Task: estimate the r2SCAN+rVV10 result for TcTlRbBr$_{6}$ (No. 15).
Answer: mean Bader charge on rubidium atoms 0.86 e, mean Bader charge on thallium atoms 0.72 e, mean Bader charge on technetium atoms 1.44 e and mean Bader charge on bromine atoms -0.50 e

Q: What does r2SCAN+rVV10 give for TaIrTe4 (Cm)?
A: The mean Bader charge on iridium atoms is -0.51 e, the mean Bader charge on tantalum atoms is 1.42 e and the mean Bader charge on tellurium atoms is -0.23 e.

Task: estimate the r2SCAN+rVV10 result for AuGeTe (No. 14).
Answer: mean Bader charge on gold atoms -0.36 e, mean Bader charge on germanium atoms 0.49 e and mean Bader charge on tellurium atoms -0.13 e

Task: estimate the r²SCAN result for BaAu3Sn4 (P4/mmm).
Answer: mean Bader charge on barium atoms 1.34 e, mean Bader charge on gold atoms -0.97 e and mean Bader charge on tin atoms 0.39 e

Q: What does r²SCAN give for Zn$_{2}$Pt$_{3}$Ti (No. 123)?
A: The mean Bader charge on titanium atoms is 1.49 e, the mean Bader charge on platinum atoms is -0.91 e and the mean Bader charge on zinc atoms is 0.63 e.

Q: What does r²SCAN give for PdRh$_{2}$Ni$_{7}$ (No. 2)?
A: The mean Bader charge on nickel atoms is 0.11 e, the mean Bader charge on rhodium atoms is -0.25 e and the mean Bader charge on palladium atoms is -0.30 e.

Task: estimate the r²SCAN result for Sn$_{2}$Ba$_{3}$ (No. 96).
Answer: mean Bader charge on barium atoms 1.11 e and mean Bader charge on tin atoms -1.66 e

Q: What does r²SCAN give for Ni8GaSb2 (C2/m)?
A: The mean Bader charge on nickel atoms is -0.11 e, the mean Bader charge on gallium atoms is 0.40 e and the mean Bader charge on antimony atoms is 0.24 e.

Q: What does r2SCAN+rVV10 give for C$_{10}$H$_{12}$CoN$_{2}$O$_{8}$S$_{2}$ (No. 15)?
A: The mean Bader charge on nitrogen atoms is -1.32 e, the mean Bader charge on hydrogen atoms is 0.29 e, the mean Bader charge on cobalt atoms is 1.44 e, the mean Bader charge on carbon atoms is 0.18 e, the mean Bader charge on oxygen atoms is -1.37 e and the mean Bader charge on sulfur atoms is 3.41 e.

Q: What does r2SCAN+rVV10 give for VFrP$_{2}$S$_{7}$ (No. 5)?
A: The mean Bader charge on francium atoms is 0.86 e, the mean Bader charge on vanadium atoms is 1.55 e, the mean Bader charge on phosphorus atoms is 1.58 e and the mean Bader charge on sulfur atoms is -0.80 e.

Q: What does r²SCAN give for CoYSi$_{3}$ (No. 107)?
A: The mean Bader charge on yttrium atoms is 1.71 e, the mean Bader charge on cobalt atoms is -1.16 e and the mean Bader charge on silicon atoms is -0.19 e.

Q: What does r2SCAN+rVV10 give for ZrGaLiCl$_{6}$ (No. 163)?
A: The mean Bader charge on lithium atoms is 0.91 e, the mean Bader charge on gallium atoms is 0.81 e, the mean Bader charge on zirconium atoms is 2.45 e and the mean Bader charge on chlorine atoms is -0.70 e.

Task: estimate the r²SCAN result for Ir$_{4}$Co$_{3}$Fe$_{2}$ (No. 12).
Answer: mean Bader charge on iron atoms 0.51 e, mean Bader charge on cobalt atoms 0.27 e and mean Bader charge on iridium atoms -0.46 e

Q: What does r²SCAN give for Sc$_{4}$YAs$_{5}$ (No. 71)?
A: The mean Bader charge on yttrium atoms is 1.79 e, the mean Bader charge on scandium atoms is 1.69 e and the mean Bader charge on arsenic atoms is -1.71 e.

Task: estimate the r2SCAN+rVV10 result for Cs$_{2}$GeTe$_{2}$S (No. 12).
Answer: mean Bader charge on cesium atoms 0.79 e, mean Bader charge on germanium atoms 0.86 e, mean Bader charge on tellurium atoms -0.75 e and mean Bader charge on sulfur atoms -0.94 e

Q: What does r2SCAN+rVV10 give for In4Sn3Bi2 (C2/m)?
A: The mean Bader charge on indium atoms is 0.15 e, the mean Bader charge on tin atoms is -0.08 e and the mean Bader charge on bismuth atoms is -0.17 e.